Computed values

r²SCAN predicts that ZrNiSiTe (space group P4/nmm) has a ΔE_f of -0.5 eV per atom.

r²SCAN predicts that Pd5Tl3 (space group No. 57) has a ΔE_f of -0.2 eV per atom.

r²SCAN+rVV10 gives Rb3As2Cl9 (space group P-3m1) a ΔE_f of -1.6 eV per atom.

As measured, ZrFe2 (Fd-3m) has a formation enthalpy of -75 kJ/mol, or -0.26 eV/atom. r²SCAN gives C15 ZrFe2 a ΔE_f of -0.2 eV per atom.

Measurements on CdTiO3 (hexagonal, R-3) find a formation enthalpy of -1186.6 kJ/mol (298 K). HSEsol predicts that CdTiO3 (space group No. 194) has a ΔE_f of -2.3 eV per atom.

r²SCAN predicts that HfAu2 (space group No. 139) has a ΔE_f of -0.6 eV per atom.

r²SCAN predicts that Ni2ZnGe (space group Fm-3m) has a ΔE_f of -0.2 eV per atom.

r²SCAN+rVV10 predicts that Cs8(SH)4(SeH)3F (space group No. 6) has a ΔE_f of -1.1 eV per atom.